Simulation summary

When a (10-10)-cut slab of nickel monogermanide (NiGe) (about 10 Å thick, with Pd for the outermost Ni) is calculated with r²SCAN, the work function φ is 4.68 eV.
We ran LDA on a (100) slab of tetragonal MgIrZn2 (space group I-4m2, #119) (5.6 Å film) and found that its work function φ is 3.96 eV.
We ran HSE on a (10-10)-cut slab of Nb2CoAl3 (about 13 Å thick (on the ordered crystal's own axes), with Si for the outermost Al) and found that its calculated band-gap energy is 0.00 eV.
When a molybdenum-for-hafnium substitution in hexagonal dihafnium sulfide (Hf2S) (space group P6_3/mmc, #194) (1 in 16) is calculated with vdW-DF-C09 (remark: doubtful: it includes the strain energy of another functional's geometry), the substitutional energy is 1.88 eV.